Calculated properties

| compound | symmetry | system | theory | remark | result |
|---|---|---|---|---|---|
| Sn4N5 | C2/m | - | r2SCAN meta-GGA | - | density 7.362 g/cm³; mean distance to the nearest neighbour 2.184 Å; lattice constant a 10.92 Å; lattice constant b 3.255 Å; lattice constant c 8.245 Å; β of the conventional cell 123.0 ° |
| titanium tin platinum selenide TiSnPtSe$_6$ | P312 | - | LAK | doubtful: it includes the strain energy of another functional's geometry | energy of formation -0.60 eV/atom |
| Ba2PrRuO6 | P4/mmm | +4.5% uniaxial strain along [100], other dimensions held | DFT (PBEsol) | doubtful | density of states within about 0.2 eV of the Fermi level 0.604 states/eV per atom; spin polarisation near the Fermi level 7.93 %; energy relative to the unstrained cell 19.53 meV/atom |
| SnSiO$_4$ | F-43m | - | rigid-ion Morse (force field) | - | lowest optical phonon at the zone centre (negative if imaginary) 76.63 cm⁻¹ |